Calculated properties

compound  case  method  remark  O 1s binding energy shift in the initial-state approximation, relative to the O mean in the pristine film [eV]  O 1s binding energy shift without final-state effects, relative to the same atom in the absence of the defect [eV]
InGaZnO4 in a low-density amorphous state at 5.53 g/cm³  O atom (bonded to 1 In and 2 Zn; 3.53 Å from the defect) at an O vacancy (charge 0; the missing O was bonded to 1 Ga and 3 Zn; nearest metals Zn at 1.7 Å, Ga at 1.8 Å, Zn at 2.2 Å, Zn at 3.3 Å and Zn at 3.5 Å)  r2SCAN  not checked against measurements; a learned potential made the glass; with the core hole its sign may differ  -0.52  0.19